DFT results

orthorhombic BaCaMgAsP (space group Cmc21), aluminum at the magnesium position by DFT-HSE06 (remark: further charges may be stable) -> (+1/0) defect level above the top of the valence band 1.29 eV, (+1/0) defect level below the bottom of the conduction band 0.02 eV
NiGe (space group P63/mmc), (0001) surface, ending in half a plane of Ni over Ge by DFT-r2SCAN -> outward displacement of the outermost Ni atoms relative to the slab centre -0.04 Å
C3H12NNaO8P2 (space group P-1), (101) surface, ending in 2 H (out of H2O) over O, Na, H2O, H, O (out of H2O) and H, from the bulk band edges by DFT-HSE06 -> VBM depth below vacuum 6.65 eV
trigonal SrSnTeO6 (space group P312), lanthanum at the strontium position, in the growth that favours it most by r²SCAN with HSE06 band edges (remark: further charges may be stable) -> defect formation energy of the +1 charge state for EF at the valence band edge -2.85 eV
monoclinic ordered Hf0.5Zr0.5O2 (space group Pc), hydrogen interstitial paired with a zirconium monovacancy, an ordered alloy by DFT-HSE06 (remark: the host may rearrange around v_Zr–H_i(0)) -> defect magnetic moment μ in the q = 0 state 1 μB
C20H26O16Zn2 (space group P-1), (001) surface, ending in 2 H over O, from the bulk band edges by DFT-HSE06 -> VBM depth below vacuum 6.52 eV
rhombohedral Ba2ZnTeO6 (space group R-3m), (10-11) surface plane, terminated by a half-occupied layer of Te over ZnO2 by DFT-r2SCAN -> ESS − EV (filled surface states) 1.87 eV, mean tensile surface stress (τ11 + τ22)/2 0.3 N/m
InGa2As3 (space group Cc), interstitial H by r²SCAN+rVV10 with HSE06 band edges -> (+1/-1) defect level above the top of the valence band 0.79 eV, (+1/-1) defect level below the bottom of the conduction band 0.22 eV
Ca4GaNbO8 (space group P21/c), (10-1) surface, ending in NbO2 over Ca, from the bulk band edges by DFT-r2SCAN -> E_vac − E_CBM 2.50 eV
hexagonal ZnWN2 (space group P63/mmc), rhenium at the tungsten position by r²SCAN with HSE06 band edges (remark: further charges may be stable) -> (+1/0) defect level above the top of the valence band 0.95 eV, (+1/0) defect level below the bottom of the conduction band 0.01 eV
alpha-NaFeO2-type SrHfN2 (space group R-3m), Sr on Hf's site, in the growth that favours it most by r²SCAN with HSE06 band edges -> defect formation energy with EF halfway between the VBM and CBM 3.20 eV
ScI3 (space group R-3), Zr on Sc's site by r²SCAN+rVV10 with HSE06 band edges -> (+1/0) defect level above the top of the valence band 1.92 eV, (+1/0) defect level below the bottom of the conduction band 1.12 eV, (0/-1) defect level above the top of the valence band 2.63 eV, (0/-1) defect level below the bottom of the conduction band 0.41 eV